Simulation summary

At the DFT-PBEsol level, MoSb3W (space group Cm) shows a density of electronic states g(E) within roughly 0.4 eV on either side of the Fermi level of 0.488 states/eV per atom and an energy relative to the composition-weighted average of Mo2Sb3 and W2Sb3 in their C2/m forms of 1.879 meV per atom. At the DFT-r2SCAN level, C substituting for N (site 2 of 7) in Zr2Ti4VN7 (space group Imm2) (7.14% C) shows a density of electronic states g(E) within roughly 0.4 eV on either side of the Fermi level of 0.442 states/eV per atom. According to r2SCAN+SOC, substitutional Rb on the Ba site (site 2 of 2) in 9R-barium ruthenate (1 in 6) has a density of electronic states g(E) within roughly 0.4 eV on either side of the Fermi level of 0.582 states/eV per atom. At the DFT-r2SCAN level, substitutional Se on the S site (next to 1 Ga and 3 Rh) in GaRh5S8 (space group F222) (1 in 16) shows a density of electronic states g(E) within roughly 0.4 eV on either side of the Fermi level of 0.341 states/eV per atom. According to HISS, In3Ir2Mg3Pt (space group P-62m) has a density of electronic states g(E) within roughly 0.4 eV on either side of the Fermi level of 0.321 states/eV per atom. According to HISS, substitutional Ga on the Si site in RhSiV6 (space group Pm-3) (1 in 4) has a density of electronic states g(E) within roughly 0.4 eV on either side of the Fermi level of 0.637 states/eV per atom. At the DFT-HSE06 level, Ag2Cu4FO7 (space group C2) (far pair) shows a density of electronic states g(E) within roughly 0.4 eV on either side of the Fermi level of 0.256 states/eV per atom. At the DFT-r2SCAN level, Cu4Si3Sr2Zn (space group P-4m2) shows a density of electronic states g(E) within roughly 0.4 eV on either side of the Fermi level of 0.398 states/eV per atom. According to DFT-HSE06, MnTa2S4Se2 (space group P3m1) (remark: not the ground state) has a density of electronic states g(E) within roughly 0.4 eV on either side of the Fermi level of 0.285 states/eV per atom, a spin polarization around the Fermi energy of -10.34 % and a maximum spin magnetic moment on a single atom of 3.743 Bohr magnetons. According to SOGGA11, As substituting for Se (next to 2 Ta and 1 Zr) in Zr2TaSe6 (space group P-1) (1 in 24) has a density of electronic states g(E) within roughly 0.4 eV on either side of the Fermi level of 0.302 states/eV per atom. At the DFT-HSE06 level, a neutral Pt vacancy (site 3 of 3) in Ca2Pt4CuGe3 (space group P-4m2) (30-atom cell) shows a density of electronic states g(E) within roughly 0.4 eV on either side of the Fermi level of 0.396 states/eV per atom. At the HISS level, AgLa2Ni3Si4 (space group P-4m2) shows a density of electronic states g(E) within roughly 0.4 eV on either side of the Fermi level of 0.349 states/eV per atom.